Formula & Space group & Case & Theory & Computed E$_{g}$ [eV] \\
\hline
Al$_{2}$In$_{3}$P$_{4}$Sb & R3m, rhombohedral & - & r2SCAN meta-GGA & 0.8 \\
Y$_{2}$C & - & (11$\bar{2}$0)-cut slab, about 7 Å thick, with scandium in place of the outermost yttrium & r²SCAN+SOC & 0.0 \\